a mean-field microkinetic model on r2SCAN+rVV10//rev-vdW-DF2 (worse than guessing on published processes) gives thermal ALD of Rh on Rh(111) from Rh(Me-amd)(CO)2, then O2 (doses: 10 Pa for 2 s then 100 Pa for 10 s, with 5 s purges, Me-amd: N,N'-dimethylacetamidinate) (remark: this model missed its lab check; the model has no sink for the precursor's carbon, so any that stays limits growth; the slab's lower magnetic state isn't used; self-limited growth) a net Rh loading per cycle at T = 300 °C of 3.5 atoms/nm².